Calculated properties

Neutral antisite Li on the Si sublattice in LiNOSi [Pca21, No. 29] (32-atom cell) was studied in DFT-PBE, where its total spin moment m_s of the cell equals 3 μ_B and its maximum local spin moment equals 0.514 μ_B.
A neutral vacancy on the Al sublattice (site 2 of 2) in Al5GaN6 [P31m, No. 157] (36-atom cell) was studied in DFT-PBEsol, where its total spin moment m_s of the cell equals 3 μ_B and its maximum local spin moment equals 0.426 μ_B.
A neutral vacancy on the Zn sublattice in zinc manganite [I41/amd, No. 141] (28-atom cell) was studied in PBE+U (remark: not the ground state), where its total spin moment m_s of the cell equals 30 μ_B and its maximum local spin moment equals 3.905 μ_B.
Within DFT (LDA), a neutral interstitial Cu atom in MgMnS2 [Pm, No. 6] (32-atom cell) (remark: doubtful) is found to have a total spin moment m_s of the cell of 0.076 μ_B and a maximum local spin moment of 4.234 μ_B.
Te incorporated on the S sublattice (site 1 of 4) in As2CrKS7 [C2, No. 5] (1 in 21) was studied in r2SCAN+rVV10, where its total spin moment m_s of the cell equals 8.999 μ_B and its maximum local spin moment equals 2.881 μ_B.
Within DFT-r2SCAN, neutral interstitial N in ordered Ge0.5Si2.5N4 [Pm, No. 6] (42-atom cell) is found to have a total spin moment m_s of the cell of 1 μ_B and a maximum local spin moment of 0.216 μ_B.
Neutral interstitial As in ordered In0.8Al0.2P0.8As0.2 [Cm, No. 8] (30-atom cell) was studied in DFT-PBE (remark: doubtful: the moment doesn't fit the electron count, so bands are partly filled on this k-mesh), where its total spin moment m_s of the cell equals 0.500 μ_B and its maximum local spin moment equals 0.176 μ_B.
Vanadium incorporated on the Sn sublattice (site 1 of 2) in ordered Sn0.75Ge0.25O2 [Cmmm, No. 65] (1 in 6) was studied in DFT-r2SCAN, where its total spin moment m_s of the cell equals 1 μ_B and its maximum local spin moment equals 1.010 μ_B.
Within DFT-PBEsol, I incorporated on the Se sublattice in orthorhombic iron diselenide (1 in 16) (remark: doubtful: the moment doesn't fit the electron count, so bands are partly filled on this k-mesh) is found to have a total spin moment m_s of the cell of 0.869 μ_B and a maximum local spin moment of 0.145 μ_B.
Si incorporated on the P sublattice (next to 3 Al and 1 Ga) in ordered Ga0.5Al0.5P [P3m1, No. 156] (1 in 18) was studied in DFT-PBEsol (remark: doubtful), where its total spin moment m_s of the cell equals 0.474 μ_B and its maximum local spin moment equals 0.056 μ_B.
A neutral Cr vacancy in AuCrS2 [R-3m] (32-atom cell) was studied in WC (remark: doubtful: the moment doesn't fit the electron count, so bands are partly filled on this k-mesh), where its total spin moment m_s of the cell equals 5.263 μ_B and its maximum local spin moment equals 2.758 μ_B.
A neutral vacancy on the Si sublattice in ordered Ge1.5Si1.5N4 [R3, No. 146] (28-atom cell) was studied in DFT-PBEsol, where its total spin moment m_s of the cell equals 4 μ_B and its maximum local spin moment equals 0.484 μ_B.
Lu incorporated on the Ba sublattice in tetragonal barium peroxide [I4/mmm, No. 139] (1 in 8) was studied in DFT-PBE, where its total spin moment m_s of the cell equals 0.999 μ_B and its maximum local spin moment equals 0.459 μ_B.
Bi substituting for Mg in wurtzite MgTe [P63mc] (1 in 18) was studied in PBEsol+D3(BJ), where its total spin moment m_s of the cell equals 1 μ_B and its maximum local spin moment equals 0.240 μ_B.
Within PBE+D3(BJ), neutral antisite Se on the Mo sublattice (site 2 of 2) in ordered W0.25Mo0.75Se2 [P-6m2, No. 187] (36-atom cell) (remark: doubtful) is found to have a total spin moment m_s of the cell of 0.399 μ_B and a maximum local spin moment of 0.142 μ_B.
Within DFT-PBE, a neutral vacancy on the Bi sublattice (site 1 of 3) in a sheet of Bi3SbTe6 (20-atom cell) (remark: doubtful) is found to have a total spin moment m_s of the cell of 0.333 μ_B and a maximum local spin moment of 0.068 μ_B.
As incorporated on the S sublattice in Be5O4S [R3m, No. 160] (1 in 4) was studied in DFT-PBEsol (remark: doubtful), where its total spin moment m_s of the cell equals 0.092 μ_B and its maximum local spin moment equals 0.018 μ_B.
Within PBE+D3(BJ), N incorporated on the O sublattice (site 1 of 3) in ordered Ge0.25Si0.75O2 [C2/m, No. 12] (12.5% N) is found to have a total spin moment m_s of the cell of 1 μ_B and a maximum local spin moment of 0.289 μ_B.
Within HSEsol, Sb substituting for Zn (site 1 of 3) in Zn5Se4Te [I-4m2] (20% Sb) is found to have a total spin moment m_s of the cell of 1 μ_B and a maximum local spin moment of 0.240 μ_B.
Cd incorporated on the Al sublattice (site 2 of 4) in ordered AlSe0.75S0.25 [P3m1, No. 156] (1 in 16) was studied in PBE+D3(BJ) (remark: doubtful: the moment doesn't fit the electron count, so bands are partly filled on this k-mesh), where its total spin moment m_s of the cell equals 0.556 μ_B and its maximum local spin moment equals 0.022 μ_B.
Within WC, a neutral vacancy on the Sb sublattice in ClSbSr2 [P3m1, No. 156] (36-atom cell) (remark: doubtful: a missing or small moment may come from starting with too little spin, or none) is found to have a total spin moment m_s of the cell of 0.000 μ_B and a maximum local spin moment of 0.000 μ_B.
Within DFT-PBE, a neutral Fe vacancy in TiFeO3 [R3c] (40-atom cell) is found to have a total spin moment m_s of the cell of 3.948 μ_B and a maximum local spin moment of 3.636 μ_B.
Ga incorporated on the Si sublattice in GeN6Si2Zn3 [P31m, No. 157] (1 in 6) was studied in PBE+D3(BJ) (remark: doubtful), where its total spin moment m_s of the cell equals 0.034 μ_B and its maximum local spin moment equals 0.007 μ_B.
Neutral antisite Li on the Cr sublattice in lithium chromium titanate [Imma, No. 74] (28-atom cell) was studied in PBE+U, where its total spin moment m_s of the cell equals 3.001 μ_B and its maximum local spin moment equals 2.919 μ_B.